DFT results

HSE06 on r²SCAN geometries (VASP) predicts that S on Ge's site at the intrinsic stacking fault on (111) in Ge (Fd-3m) (charge 0) (remark: not checked against measurements; the reference site may not be converged; a lower structure may be missing) has a segregation energy (on the site nearest the fault plane, negative if bound) of -0.280 eV.

r²SCAN+rVV10//rev-vdW-DF2 predicts that the reaction H2* + Cl* → HCl* + H* on Al-terminated γ-TiAl(110) (remark: not checked against measurements; the slab's lower magnetic state isn't used) has a reaction energy (each species adsorbed separately) of 0.51 eV.

ωB97X-D3(BJ) gives gaseous ZnEt(SH)⁻ (doublet, anion of: ethyl(sulfanyl)zinc) a zero-point energy of 1.966 eV.

HISS predicts that a Hg atom occupying a Ga lattice site (Hg_{Ga}) in monoclinic Ga2O3 (on the Ga site with 6 O neighbours at a mean 2.00 Å, net spin 2 μB at charge +1 and 1 μB at charge 0) has a mass-weighted displacement ΔQ between the charge states (+1/0) of 2.13 amu^½ Å and a largest displacement of an atom between the charge states (+1/0) of 0.20 Å.

transition-state theory on rev-vdW-DF2//r²SCAN+rVV10 gives the reaction C6H6N* + H2 → aniline + H* at a full inhibitor layer of aniline (bound by aniline → C6H6N* + ½ H2; 2.0 per nm²) on clean Co(0001) (1.47 nm² cell, gas at 10 Pa) (remark: r2SCAN+rVV10 missed its lab check on layers' densities and losses; the loss may only thin the layer) a log10 of the net rate per site in s⁻¹, ignoring competing reactions (150 °C) of -1.8, a log10 of the net rate per site in s⁻¹, ignoring competing reactions (250 °C) of -1.0, a log10 of the net rate per site in s⁻¹, ignoring competing reactions (350 °C) of -0.4 and a log10 of the net rate per site in s⁻¹, ignoring competing reactions (450 °C) of 0.0.

r2SCAN predicts that Cl_O in amorphous Ga-Zn oxide (Ga:Zn = 1:5) (at an O site originally bonded to Ga at 1.84 Å, Zn at 1.96 Å, Zn at 2.06 Å, Zn at 2.15 Å, Fermi level at the conduction band minimum, against ½Cl2 and ½O2) (remark: a learned potential made the glass; not checked against measurements; one site in one model) has a formation energy (charge +1) of 1.57 eV.

r²SCAN+rVV10 gives the reaction SiHCl(g) + H* → SiH2Cl* (insertion in a surface bond) at a surface Ge atom next to Ge on H/Si(001)-(2×1) (2.36 nm² cell) (remark: not checked against measurements; a lower path may exist) an activation barrier (from the adsorbed state) of 0.15 eV, a transition-state energy (relative to the separated reactants) of -0.80 eV and a reverse barrier of 1.88 eV.

ωB97M-V//ωB97X-D3(BJ) predicts that the gas-phase dissociative electron attachment e⁻ + Ir(PF3)2 → Ir(PF3)⁻ + PF3 (remark: not checked against measurements; a ground state's spin is unsure) has a thermochemical threshold energy at 0 K of 0.41 eV.

DD-PBE0 on HSE06 geometries predicts that substitutional Tl (Tl_{Si}) in diamond cubic Si (charge 0, spin 1/2, about C3v symmetry, nucleus: Si with 3 Si at 2.33 Å and 1 Tl at 2.64 Å, with the most spin) (remark: probably depends on the cell's size) has a net spin on the atom (in its Voronoi cell) of 0.164 electrons.

rev-vdW-DF2 predicts that CH3CHCH3* on Si-terminated NiSi2(111) has a net Bader charge on the adsorbate of -0.58 e, a work function change on adsorption (one adsorbate per 1.15 nm²) of -0.27 eV and a highest harmonic wavenumber of the adsorbate of 2989 cm-1.

r²SCAN on r²SCAN+rVV10 geometries gives a surface N atom (bonded to 5 Ti, and to Si of the adsorbate; 0.1 Å above the adsorbate-free surface's top heavy atom) beside intact adsorbed SiH2Cl2 on bare TiN(100) (coverage 0.86 per nm²) (remark: at best metastable, as a reacted form is lower) a Bader charge of N (ground state) of -2.06 e and a Bader charge of N (with the core hole, counting its charge) of -1.65 e.

harmonic transition-state theory on r²SCAN+rVV10//rev-vdW-DF2 predicts that the reaction Mo(CH2CHCH2)Cp(CO)2* → Mo(CH2CHCH)Cp(CO)2* + H* on Mo(110) precovered with 1.7 (Cp) per nm² (1.75 nm² cell) (remark: the same calculation in rev-vdW-DF2 missed its lab check on clean surfaces' barriers; no saddle, as the path falls straight to the products; may be too fast, as any rise to the separated fragments isn't counted) has a log10 of the reaction probability per collision from the gas (300 °C, if the layer doesn't block it) of 0.0.

CCSD(T)//ωB97X-D3(BJ) gives the gas-phase dissociative ionization e⁻ + EtNH2 → C2H5⁺ + NH2 + 2 e⁻ (parent molecule: ethylamine) a thermochemical threshold energy at 0 K of 11.65 eV.

HSE06 on r²SCAN+rVV10 geometries gives (Y_Hf, V_O) defect pair at the 180° domain wall parallel to (100) in the polar orthorhombic Pca2₁ phase of HfO2 (with the tetragonal pattern reversed and the polar layers in register, charge +1, defect at (0, 0, 0) and (-0.25, -0.25, 0.25) of the non-polar parent's cell, 3-fold O site, one defect per 51 Å² of wall) (remark: not checked against measurements; the wall slides freely from some places; the wall is held partway through a step, so it depends on the defects' spacing; uncorrected for its images' field, which can attract the wall) a binding energy to the wall (positive if they attract) of 1.220 eV.

LDA predicts that anatase TiO2 with 1 Be for Ti and 1 interstitial Be in 8 formula units (lowest arrangement found, stress-free, space group P1, the ideal anatase cell's axes a ≤ b) (remark: not checked against measurements) has a lattice constant a of 3.735 Å, a lattice constant b of 3.758 Å, a lattice constant c of 9.418 Å, a volume per formula unit of 33.04 Å³ and a largest deviation of a cell angle from 90° of 0.8 degrees.

transition-state theory on r²SCAN+rVV10 gives the reaction [C5H9O2]* + Mo(CO)6 → [C5H9O2]Mo(CO)5* + CO at a full inhibitor layer of pivalic acid (bound by tBuCOOH + OH* → C5H9O2* + H2O; 3.6 per nm²) on amorphous Al2O3 with 7.2 OH per 100 Å² of surface (1.11 nm² cell, gas at 10 Pa) (remark: not checked against measurements; one patch of a glass that a learned potential made; the slab has a lower form; with estimated vibrations) a Arrhenius activation energy of the reaction from the adsorbed state (250 °C) of 1.83 eV, a log10 of the prefactor of the reaction from the adsorbed state in s⁻¹ (250 °C) of 12.3, a log10 of the rate constant of the reaction from the adsorbed state in s⁻¹ (250 °C) of -5.4, a log10 of the reverse rate constant in s⁻¹ (250 °C) of 8.6 and a log10 of the reaction probability per collision (250 °C) of -19.3.

ωB97X-D3(BJ) gives the gas-phase oxidative addition Rh(Me-amd)(CO) + HCl → RhH(Me-amd)Cl(CO) (Me-amd: N,N'-dimethylacetamidinate) a Hirshfeld charge on the Rh in the product of 0.40 e.

PBE0-D3(BJ)//ωB97X-D3(BJ) predicts that the protolytic elimination of CH4 from AlH(CH3)2 + HCOOH to form AlH(HCOO)(CH3) in the gas phase has a reaction enthalpy at 298 K of -205.0 kJ/mol.

scalar-relativistic r²SCAN gives an isolated pair of neutral Kr and Ag atoms (lowest electronic state found, classical scattering by the repulsive part of the potential, Kr striking Ag at rest, by laboratory energy) (remark: not checked against measurements) a nuclear stopping cross section (at 178 eV) of 415 eV Å², a nuclear stopping cross section (at 533 eV) of 798 eV Å², a nuclear stopping cross section (at 1777 eV) of 1500 eV Å² and a nuclear stopping cross section (at 5331 eV) of 2340 eV Å².

RPBE//r²SCAN+rVV10 gives the reaction N-AlEt2* + H → N-AlEt* + C2H6 (ligand's removal by a hydrogen atom; following N-H* + AlEt3 → N-AlEt2* + C2H6; the grafted Al is bonded to one N and one NH2 of the surface) on AlN(10-10), with one NH2 on each top Al and one H on each top N (0.93 nm² cell) (remark: not checked against measurements) an adsorption energy before reaction (negative if bound) of 0.11 eV, a reaction energy (from the separated reactants to the separated products) of -2.06 eV, a reaction energy (from the separated reactants to the adsorbed products, before desorption) of -1.87 eV and a desorption energy of the gaseous product of -0.19 eV.

transition-state theory on rev-vdW-DF2//r²SCAN+rVV10 predicts that the reaction Ru(chd)(CO)3 → Ru(chd)(CO)2* + CO (Ru(chd)(CO)3 = tricarbonyl(1,3-cyclohexadiene)ruthenium) at a full inhibitor layer of (dimethylamino)trimethylsilane (bound by SiMe3(NMe2) + H* → SiC3H9* + C2H7N; 0.7 per nm²) on model SiOCH: methylated a-SiO2, 2.8 Si-CH3 nm⁻², 1.4 OH nm⁻² (1.45 nm² cell, gas at 10 Pa) (remark: not checked against measurements; a product has no bond to the surface, and might desorb; one patch of a glass that a learned potential made; the slab may have a lower form; with estimated vibrations) has a log10 of the reverse rate constant in s⁻¹ (250 °C) of 12.6.

binary-encounter-Bethe (BEB) theory on Hartree-Fock orbitals with an ωB97M-V threshold predicts that gaseous Pt(O2CH)2 (name: bis(formato)platinum) (remark: not checked against measurements; Hartree-Fock's electronic state may differ from DFT's) has a total electron-impact ionization cross section at 70 eV of 13.4 Å², a total electron-impact ionization cross section at 100 eV of 13.8 Å², a total electron-impact ionization cross section at 200 eV of 12.0 Å², a total electron-impact ionization cross section at 500 eV of 7.53 Å² and a total electron-impact ionization cross section at 1000 eV of 4.70 Å².

scalar-relativistic r²SCAN predicts that an isolated pair of neutral Kr and Pt atoms (lowest electronic state found, positive if the Pt end is positive) has a dipole moment (0.8 Å apart) of 0.03 D, a dipole moment (0.9 Å apart) of -0.88 D, a dipole moment (1 Å apart) of -0.27 D, a dipole moment (1.1 Å apart) of 0.41 D, a dipole moment (1.2 Å apart) of 0.82 D and a dipole moment (1.3 Å apart) of 0.97 D.

RPBE//rev-vdW-DF2 gives the reaction Ru(dmpd)* + H* → Ru* + Hdmpd* on Ru(10-15) (Hdmpd: 2,4-dimethyl-1,3-pentadiene, dmpd: 2,4-dimethylpentadienyl) (remark: this method puts whole depositions too far uphill) a reaction energy (each species adsorbed separately) of 0.20 eV.